Calculated properties

At the vdW-DF2 level, the ZrCl4 adsorption complex on clean W(110) (adsorbed without dissociation, 0.88/nm²) (remark: the same calculation in r2SCAN+rVV10 missed its lab check; partly dissociated, with a bond stretched by over 18%) shows an adsorption energy (negative if bound) of -1.68 eV.